* IrTiLa in #129, Ir-193 Mossbauer data: r2SCAN ΔE_Q(Ir) 2.35 mm/s, electric field gradient V_zz at Ir 15.2 ×10²¹ V/m², asymmetry parameter of the electric field gradient at Ir 0.00
* SrMg2Au2Zn2 in R-3m, 197Au Mössbauer spectrum: r2SCAN ΔE_Q(Au) 2.54 mm/s, electric field gradient V_zz at Au 24.0 ×10²¹ V/m², asymmetry parameter of the electric field gradient at Au 0.00